Relaxed structures from a DFT study of Zr on Si's site at the perfect screw dislocation in Si (Fd-3m)

They can include metastable forms and reference structures, such as a clean host or a free molecule. Learned potentials proposed many of the starting structures, and made any amorphous part.

The defect in the dipole's cell (Si575Zr), relaxed in r2SCAN:
576
Lattice="20.3435 -18.8596 1.9249 19.8426 18.8596 -1.9245 0 0 15.3992" pbc="T T T"
Si 28.892 9.81 -0.953
Si 13.279 8.984 -0.719
Si 26.659 9.062 -0.737
Si 13.277 6.623 -0.641
Si 15.503 9.777 -0.562
Si 24.411 13.011 -0.574
Si 17.764 5.876 -0.463
Si 24.443 5.919 -0.528
Si 19.974 9.04 -0.495
Si 22.196 9.845 -0.534
Si 15.5 12.134 -0.534
Si 22.189 12.204 -0.484
Si 17.72 12.936 -0.45
Si 19.982 6.683 -0.449
Si 17.792 3.521 -0.32
Si 17.7 15.291 -0.321
Si 19.911 16.106 -0.293
Si 13.572 -0.454 0.048
Si 15.738 0.361 -0.03
Si 32.512 0.364 -0.008
Si 39.042 0.385 0.005
Si 19.838 18.457 -0.046
Si 26.681 -0.367 0.054
Si 5.591 0.441 0.082
Si 24.651 -3.509 0.396
Si 13.505 -2.813 0.36
Si 5.484 2.786 0.358
Si 34.537 3.489 0.403
Si 26.868 -2.689 0.538
Si 28.771 0.559 0.467
Si 32.322 2.686 0.545
Si 11.32 -3.704 0.645
Si 7.716 3.509 0.606
Si 11.307 -6.023 0.72
Si 7.71 5.884 0.699
Si 29.152 -6.654 0.824
Si 30.012 6.671 0.855
Si 30.021 9.029 0.926
Si 9.055 -6.69 1.045
Si 9.925 6.654 1.041
Si 9.926 9.019 0.956
Si 31.37 -5.886 1.152
Si 31.385 -3.511 1.238
Si 27.758 6.017 1.181
Si 12.163 9.761 1.17
Si 25.547 9.85 1.235
Si 12.205 2.678 1.347
Si 27.74 3.702 1.261
Si 14.411 5.843 1.33
Si 25.545 12.214 1.299
Si 6.763 -2.664 1.38
Si 16.633 6.645 1.435
Si 23.325 6.706 1.406
Si 16.626 9.002 1.381
Si 23.319 9.064 1.373
Si 18.847 9.806 1.429
Si 14.386 12.91 1.385
Si 4.543 -3.485 1.501
Si 33.611 -2.787 1.526
Si 25.564 2.797 1.547
Si 14.427 3.485 1.485
Si 21.105 5.904 1.483
Si 18.837 12.162 1.47
Si 21.056 12.968 1.464
Si 10.287 -0.55 1.606
Si 18.916 2.735 1.64
Si 21.127 3.548 1.619
Si 21.027 15.323 1.605
Si 23.334 -0.38 1.937
Si 33.557 -0.447 1.893
Si 2.188 0.415 1.907
Si 12.408 0.354 1.884
Si 18.984 0.385 1.911
Si 25.496 0.439 1.874
Si 35.755 0.366 1.943
Si 16.78 -0.432 1.957
Si 6.67 -0.34 2.03
Si 19.15 -16.123 2.181
Si 21.363 -15.308 2.203
Si 21.282 -3.541 2.208
Si 16.834 -2.785 2.186
Si 21.344 -12.953 2.332
Si 19.09 -6.7 2.338
Si 21.308 -5.894 2.347
Si 14.621 -3.591 2.29
Si 23.492 -2.723 2.255
Si 35.666 2.711 2.276
Si 4.357 3.572 2.284
Si 16.886 -12.214 2.377
Si 23.564 -12.15 2.406
Si 16.878 -9.858 2.426
Si 23.565 -9.792 2.437
Si 19.099 -9.056 2.381
Si 14.632 -5.946 2.42
Si 14.665 -13.014 2.472
Si 25.792 -6.628 2.508
Si 10.156 -2.774 2.513
Si 12.414 -9.093 2.626
Si 25.785 -8.984 2.572
Si 12.417 -6.744 2.632
Si 28.044 -3.487 2.569
Si 31.159 3.501 2.58
Si 28.027 -5.857 2.688
Si 8.811 2.865 2.654
Si 31.152 5.862 2.709
Si 8.707 0.56 2.932
Si 28.757 0.609 2.922
Si 28.893 9.833 2.905
Si 7.936 -5.868 3.037
Si 11.058 5.848 3.035
Si 32.515 -6.747 3.076
Si 28.903 2.915 3.112
Si 13.286 8.978 3.138
Si 26.658 9.09 3.146
Si 7.947 -3.498 3.156
Si 30.256 -2.75 3.163
Si 11.06 3.481 3.179
Si 13.287 6.622 3.215
Si 26.652 6.74 3.158
Si 24.436 5.938 3.334
Si 15.507 9.776 3.291
Si 22.193 9.837 3.313
Si 15.503 12.133 3.323
Si 24.409 12.998 3.265
Si 34.725 -3.595 3.442
Si 17.758 5.869 3.386
Si 19.978 6.676 3.399
Si 19.971 9.033 3.354
Si 22.187 12.195 3.363
Si 17.72 12.938 3.405
Si 3.393 -2.718 3.484
Si 15.566 2.701 3.474
Si 17.784 3.512 3.528
Si 24.447 3.583 3.463
Si 17.699 15.294 3.54
Si 36.935 -2.785 3.551
Si 22.24 2.771 3.569
Si 19.908 16.107 3.566
Si 3.229 -0.379 3.826
Si 36.902 -0.434 3.813
Si 26.74 -0.33 3.766
Si 15.613 0.358 3.836
Si 22.282 0.421 3.844
Si 13.387 -0.458 3.934
Si 20.097 -0.402 3.865
Si 5.398 0.434 3.902
Si 32.518 0.368 3.892
Si 39.098 0.384 3.853
Si 19.822 18.455 3.855
Si 22.489 -16.095 4.102
Si 18.037 -15.341 4.146
Si 17.953 -3.569 4.126
Si 20.163 -2.754 4.104
Si 30.396 -0.542 4.116
Si 24.637 -3.489 4.239
Si 13.495 -2.803 4.21
Si 5.466 2.792 4.211
Si 18.01 -12.985 4.281
Si 24.685 -12.934 4.334
Si 20.229 -12.179 4.269
Si 20.221 -9.822 4.308
Si 22.443 -9.019 4.348
Si 15.756 -6.725 4.334
Si 22.438 -6.66 4.296
Si 17.974 -5.924 4.257
Si 34.529 3.492 4.262
Si 13.542 -12.236 4.443
Si 15.759 -9.082 4.367
Si 24.659 -5.851 4.388
Si 26.855 -2.665 4.351
Si 32.308 2.692 4.405
Si 26.908 -12.153 4.502
Si 13.541 -9.884 4.506
Si 26.91 -9.799 4.512
Si 11.262 -3.525 4.46
Si 7.653 3.68 4.493
Si 11.268 -5.9 4.557
Si 7.666 5.999 4.565
Si 29.148 -6.689 4.672
Si 30.02 6.665 4.699
Si 29.139 -9.047 4.752
Si 9.928 9.018 4.808
Si 30.022 9.025 4.772
Si 9.052 -6.665 4.905
Si 9.919 6.662 4.887
Si 31.402 -6.026 4.98
Si 31.423 -3.704 5.015
Si 27.792 5.93 5.038
Si 12.168 9.743 5.034
Si 27.791 3.573 5.122
Si 25.53 9.88 5.094
Si 6.772 -2.697 5.201
Si 12.214 2.649 5.226
Si 14.408 5.835 5.19
Si 16.628 8.998 5.233
Si 23.312 9.07 5.228
Si 25.53 12.231 5.158
Si 14.384 12.909 5.241
Si 4.55 -3.504 5.339
Si 14.434 3.472 5.346
Si 21.098 5.908 5.337
Si 16.633 6.639 5.288
Si 23.315 6.713 5.263
Si 18.85 9.804 5.28
Si 18.844 12.161 5.32
Si 21.064 12.97 5.314
Si 33.602 -2.812 5.365
Si 25.576 2.8 5.388
Si 8.688 0.531 5.454
Si 18.912 2.737 5.491
Si 21.122 3.553 5.473
Si 21.04 15.327 5.453
Si 33.66 -0.458 5.729
Si 6.568 -0.373 5.735
Si 18.986 0.386 5.749
Si 25.65 0.453 5.686
Si 16.792 -0.431 5.768
Si 23.442 -0.369 5.777
Si 2.187 0.411 5.82
Si 35.826 0.356 5.786
Si 12.303 0.324 5.878
Si 19.167 -16.125 6.033
Si 16.832 -2.782 6.03
Si 21.376 -15.316 6.052
Si 14.62 -3.592 6.138
Si 21.288 -3.531 6.061
Si 23.501 -2.714 6.108
Si 35.675 2.698 6.119
Si 4.351 3.568 6.144
Si 21.352 -12.96 6.183
Si 16.886 -12.211 6.23
Si 19.1 -9.051 6.234
Si 19.093 -6.695 6.191
Si 21.312 -5.887 6.198
Si 14.665 -13.011 6.331
Si 23.571 -12.158 6.257
Si 16.879 -9.854 6.278
Si 23.563 -9.803 6.286
Si 25.782 -6.661 6.348
Si 14.635 -5.946 6.263
Si 12.41 -9.084 6.45
Si 25.789 -9.023 6.414
Si 12.411 -6.728 6.435
Si 28.003 -3.516 6.378
Si 8.82 2.754 6.361
Si 31.138 3.492 6.442
Si 28.006 -5.881 6.525
Si 10.166 -2.882 6.507
Si 30.384 -0.595 6.602
Si 31.142 5.859 6.561
Si 30.257 -2.906 6.844
Si 10.267 -0.577 6.782
Si 28.893 9.819 6.752
Si 32.523 -6.777 6.943
Si 7.919 -5.861 6.898
Si 11.041 5.847 6.88
Si 7.917 -3.496 7.036
Si 28.913 2.812 7.029
Si 11.029 3.479 7.003
Si 26.651 6.742 6.971
Si 13.281 8.974 7.002
Si 26.655 9.087 6.975
Si 13.277 6.616 7.071
Si 15.504 9.772 7.142
Si 24.413 13.01 7.131
Si 17.764 5.876 7.24
Si 24.44 5.934 7.178
Si 19.974 9.04 7.208
Si 22.196 9.845 7.169
Si 15.502 12.129 7.172
Si 22.189 12.203 7.219
Si 34.718 -3.594 7.291
Si 3.415 -2.721 7.328
Si 15.583 2.707 7.334
Si 24.458 3.58 7.311
Si 19.983 6.683 7.254
Si 17.721 12.934 7.253
Si 36.922 -2.784 7.407
Si 22.249 2.769 7.415
Si 17.793 3.522 7.384
Si 17.699 15.289 7.385
Si 19.91 16.104 7.41
Si 32.382 0.29 7.607
Si 3.369 -0.378 7.688
Si 20.109 -0.398 7.71
Si 26.67 -0.369 7.697
Si 36.821 -0.44 7.724
Si 15.738 0.365 7.676
Si 22.325 0.419 7.679
Si 39.024 0.377 7.732
Si 19.837 18.456 7.666
Si 13.573 -0.452 7.751
Si 5.594 0.44 7.785
Si 28.784 0.575 7.813
Si 22.481 -16.095 7.969
Si 18.04 -15.343 7.992
Si 17.952 -3.562 7.977
Si 20.166 -2.751 7.956
Si 18.012 -12.988 8.129
Si 20.229 -12.183 8.116
Si 22.436 -6.666 8.144
Si 17.97 -5.919 8.108
Si 24.642 -3.507 8.082
Si 13.507 -2.811 8.062
Si 5.484 2.785 8.06
Si 34.518 3.459 8.099
Si 24.684 -12.936 8.195
Si 20.222 -9.827 8.157
Si 15.755 -9.08 8.219
Si 22.442 -9.023 8.196
Si 15.75 -6.723 8.186
Si 24.657 -5.866 8.23
Si 26.859 -2.698 8.205
Si 32.302 2.629 8.22
Si 13.53 -12.226 8.294
Si 11.322 -3.7 8.346
Si 7.716 3.509 8.308
Si 26.899 -12.138 8.401
Si 13.527 -9.862 8.354
Si 26.902 -9.79 8.389
Si 11.309 -6.019 8.422
Si 7.709 5.884 8.401
Si 29.133 -6.689 8.516
Si 29.137 -9.049 8.604
Si 30.023 6.67 8.555
Si 30.025 9.029 8.627
Si 9.057 -6.682 8.748
Si 9.924 6.654 8.744
Si 9.924 9.018 8.66
Si 31.377 -6.004 8.813
Si 31.434 -3.674 8.78
Si 27.772 3.691 8.938
Si 27.773 6.01 8.874
Si 12.155 9.775 8.887
Si 25.547 9.852 8.95
Si 12.204 2.679 9.049
Si 14.409 5.847 9.041
Si 25.546 12.216 9.007
Si 6.764 -2.665 9.081
Si 16.632 6.646 9.138
Si 23.325 6.709 9.114
Si 16.626 9.003 9.085
Si 23.319 9.066 9.078
Si 18.847 9.807 9.131
Si 14.38 12.916 9.084
Si 4.545 -3.487 9.204
Si 33.587 -2.801 9.211
Si 25.592 2.813 9.238
Si 14.425 3.488 9.191
Si 21.106 5.904 9.187
Si 18.838 12.162 9.173
Si 21.056 12.968 9.166
Si 10.286 -0.549 9.305
Si 18.92 2.736 9.343
Si 21.132 3.548 9.324
Si 21.028 15.322 9.306
Si 33.314 -0.481 9.644
Si 2.187 0.415 9.612
Si 12.406 0.355 9.584
Si 18.994 0.386 9.616
Si 25.621 0.462 9.585
Si 16.787 -0.431 9.659
Si 23.428 -0.365 9.662
Si 6.675 -0.34 9.731
Si 35.588 0.324 9.655
Si 19.141 -16.13 9.894
Si 21.355 -15.314 9.909
Si 21.296 -3.534 9.913
Si 16.836 -2.785 9.888
Si 21.339 -12.959 10.037
Si 19.093 -6.7 10.039
Si 21.314 -5.891 10.047
Si 14.623 -3.59 9.992
Si 23.514 -2.717 9.956
Si 35.617 2.673 9.986
Si 4.358 3.575 9.986
Si 16.877 -12.226 10.078
Si 23.558 -12.156 10.108
Si 16.875 -9.866 10.127
Si 23.559 -9.799 10.138
Si 19.097 -9.059 10.082
Si 14.634 -5.945 10.122
Si 14.654 -13.035 10.169
Si 25.778 -6.642 10.2
Si 28.047 -3.517 10.212
Si 10.156 -2.773 10.214
Si 29.059 0.534 10.228
Si 12.417 -9.091 10.328
Si 25.778 -8.995 10.269
Si 12.419 -6.743 10.333
Si 31.173 3.463 10.271
Si 28.009 -5.88 10.379
Si 8.812 2.868 10.354
Si 31.154 5.832 10.404
Si 30.309 -2.782 10.544
Si 8.71 0.562 10.633
Si 28.896 9.824 10.607
Si 7.936 -5.866 10.74
Si 11.058 5.852 10.738
Si 32.501 -6.727 10.797
Si 28.932 2.816 10.752
Si 7.948 -3.497 10.858
Si 11.06 3.485 10.881
Si 13.282 6.638 10.924
Si 26.67 6.704 10.865
Si 13.277 9.001 10.853
Si 26.667 9.066 10.85
Si 24.445 5.928 11.034
Si 15.504 9.784 10.993
Si 22.192 9.838 11.016
Si 15.496 12.14 11.022
Si 24.408 13.001 10.968
Si 34.71 -3.589 11.136
Si 17.758 5.869 11.086
Si 19.977 6.677 11.099
Si 19.971 9.034 11.055
Si 22.187 12.196 11.064
Si 17.716 12.942 11.103
Si 36.921 -2.783 11.249
Si 3.394 -2.717 11.185
Si 15.566 2.698 11.173
Si 17.782 3.513 11.227
Si 24.466 3.573 11.164
Si 17.692 15.298 11.235
Si 22.254 2.766 11.27
Si 19.903 16.109 11.263
Si 3.237 -0.377 11.524
Si 36.842 -0.43 11.494
Si 26.868 -0.33 11.506
Si 15.609 0.356 11.532
Si 22.314 0.416 11.546
Si 39.057 0.382 11.541
Si 19.821 18.459 11.531
Si 13.383 -0.46 11.632
Si 20.119 -0.403 11.563
Si 5.404 0.437 11.601
Si 32.032 0.176 11.683
Si 22.49 -16.094 11.805
Si 17.957 -3.572 11.826
Si 20.17 -2.756 11.805
Si 17.999 -15.365 11.85
Si 24.641 -3.502 11.944
Si 13.492 -2.804 11.91
Si 5.471 2.796 11.911
Si 17.991 -13.005 11.984
Si 24.687 -12.93 12.035
Si 20.214 -12.191 11.97
Si 20.215 -9.831 12.01
Si 22.439 -9.024 12.049
Si 15.756 -6.731 12.034
Si 22.437 -6.664 11.997
Si 17.975 -5.928 11.957
Si 26.872 -2.681 12.025
Si 34.448 3.426 11.966
Si 13.537 -12.252 12.141
Si 15.756 -9.089 12.067
Si 24.665 -5.862 12.09
Si 32.218 2.562 12.124
Si 26.91 -12.146 12.203
Si 13.538 -9.897 12.206
Si 26.912 -9.789 12.213
Si 11.26 -3.527 12.16
Zr 29.516 -1.046 12.238
Si 7.657 3.687 12.193
Si 11.267 -5.902 12.258
Si 7.67 6.007 12.265
Si 29.141 -6.671 12.364
Si 30.022 6.634 12.397
Si 29.142 -9.033 12.453
Si 9.93 9.036 12.508
Si 30.019 9.002 12.469
Si 9.052 -6.671 12.606
Si 9.922 6.675 12.587
Si 31.36 -5.911 12.667
Si 31.382 -3.549 12.666
Si 27.814 5.84 12.731
Si 12.151 9.812 12.734
Si 27.834 3.447 12.831
Si 25.533 9.871 12.79
Si 6.772 -2.695 12.901
Si 12.214 2.649 12.925
Si 14.409 5.833 12.886
Si 16.627 9.001 12.931
Si 23.315 9.065 12.926
Si 25.532 12.225 12.856
Si 14.377 12.927 12.937
Si 4.551 -3.502 13.04
Si 14.433 3.47 13.043
Si 21.1 5.906 13.033
Si 16.631 6.642 12.987
Si 23.318 6.707 12.961
Si 18.849 9.806 12.978
Si 18.842 12.164 13.017
Si 21.062 12.973 13.012
Si 33.597 -2.772 13.057
Si 25.59 2.765 13.088
Si 21.038 15.33 13.149
Si 8.69 0.532 13.154
Si 18.911 2.735 13.185
Si 21.123 3.551 13.167
Si 6.57 -0.371 13.434
Si 33.562 -0.415 13.372
Si 18.977 0.383 13.433
Si 25.687 0.422 13.407
Si 16.786 -0.437 13.457
Si 23.46 -0.379 13.488
Si 2.188 0.415 13.507
Si 35.76 0.359 13.461
Si 12.302 0.323 13.577
Si 19.155 -16.128 13.73
Si 21.369 -15.316 13.75
Si 16.828 -2.788 13.726
Si 14.617 -3.597 13.835
Si 21.294 -3.538 13.761
Si 23.512 -2.722 13.817
Si 35.658 2.7 13.81
Si 4.354 3.574 13.84
Si 21.351 -12.959 13.881
Si 16.857 -12.239 13.931
Si 19.089 -9.064 13.934
Si 19.089 -6.705 13.892
Si 21.31 -5.895 13.899
Si 14.63 -13.061 14.032
Si 23.572 -12.152 13.956
Si 16.866 -9.875 13.978
Si 23.57 -9.794 13.987
Si 14.631 -5.953 13.961
Si 12.406 -9.097 14.148
Si 25.8 -9.005 14.117
Si 12.408 -6.738 14.134
Si 25.798 -6.638 14.056
Si 28.042 -3.46 14.104
Si 8.821 2.756 14.06
Si 28.03 -5.845 14.224
Si 10.165 -2.883 14.206
Si 31.109 3.458 14.155
Si 31.128 5.831 14.271
Si 10.267 -0.577 14.482
Si 32.488 -6.678 14.648
Si 7.919 -5.863 14.596
Si 30.294 -2.773 14.604
Si 11.042 5.85 14.576
Si 7.917 -3.497 14.735
Si 30.458 -0.406 14.657
Si 11.03 3.481 14.701
Si 26.66 6.709 14.652
Si 28.91 2.738 14.824
Si 34.704 -3.58 14.982
Si 3.413 -2.718 15.025
Si 15.583 2.702 15.029
Si 24.457 3.562 15.004
Si 36.916 -2.779 15.103
Si 22.241 2.764 15.108
Si 3.365 -0.375 15.38
Si 20.079 -0.406 15.393
Si 36.846 -0.429 15.369
Si 22.283 0.412 15.355
Si 20.158 -2.757 15.649
Si 22.484 -16.091 15.662
Si 18.027 -15.343 15.686
Si 17.946 -3.568 15.672
Si 18.007 -12.99 15.825
Si 20.226 -12.183 15.812
Si 22.438 -6.666 15.846
Si 17.964 -5.925 15.805
Si 24.689 -12.929 15.893
Si 20.221 -9.828 15.855
Si 15.747 -9.089 15.917
Si 22.443 -9.022 15.896
Si 15.745 -6.73 15.884
Si 24.66 -5.864 15.939
Si 13.516 -12.243 15.995
Si 26.905 -12.127 16.1
Si 13.52 -9.876 16.052
Si 26.911 -9.774 16.091
Si 29.146 -9.023 16.304
